At the GGA-PBEsol level, a neutral Ba vacancy in BaMn2Sn2 (I4/mmm) (25-atom cell, from the pure elements) shows a defect formation energy of 3.75 eV.
According to r²SCAN+rVV10, a neutral S vacancy (site 2 of 3) in Li5AlS4 (P21/m) (40-atom cell, from the pure elements) has a defect formation energy of 4.34 eV.